Formula	Symmetry	Theory	me* [m_e]
C₁₂H₁₆FNO₄	P-1, triclinic	r²SCAN+rVV10	13.00
Hg₃SeS₂	Cc, monoclinic	HSE06 with spin–orbit coupling	0.03
C₄H₈Br₂O₂Zn	P2₁/c, monoclinic	r²SCAN+rVV10	1.20
KPbScBr₆	P-31c, trigonal	r²SCAN+rVV10	29.00
RhRuF₆	R-3, rhombohedral	DFT (r2SCAN)	30.00
K₂PmErTe₄	P2/m, monoclinic	r²SCAN+rVV10	0.51
Mn₃In₂Br₈	C2/m, monoclinic	r²SCAN+U+rVV10	3.50
TlPdInF₆	C2, monoclinic	DFT (r2SCAN)	18.00
Cs₂TlIrF₆	Fm-3m, cubic	DFT (r2SCAN)	1.20
RbNa₂Au₃P₂	R-3m, rhombohedral	DFT (r2SCAN)	0.25
RbAlThS₄	P2₁/m, monoclinic	r²SCAN+rVV10	1.50
NaBaAs	P-62m, hexagonal	r²SCAN+rVV10	0.35
CaSbCl₆	C2/m, monoclinic	r²SCAN+rVV10	6.80
tetragonal perovskite TiSnO₃	P4mm, tetragonal	DFT (r2SCAN)	1.30
Sr(NH₂)₂ (strontium amide)	I4₁/amd, tetragonal	DFT (r2SCAN)	0.47
Rb₂InWF₆	Fm-3m, cubic	r²SCAN+U	1.70
Na₄Sc₃UTe₈	R-3m, rhombohedral	r²SCAN+rVV10	0.67
Li₃CoMnO₅	C2/m, monoclinic	r²SCAN+U	49.00
Bi2TeO5	P21/c	DFT (r2SCAN)	2.40
MgCd₂S₃	Cmc2₁, orthorhombic	DFT (r2SCAN)	0.23
LiTlPdO₄	Imma, orthorhombic	DFT (r2SCAN)	0.73
SnVO(PO₄)	P-1, triclinic	r²SCAN+U	10.00
C10H11NO2	P-1	r²SCAN+rVV10	5.20
MgZn₂F₆	P-31m, trigonal	DFT (r2SCAN)	0.51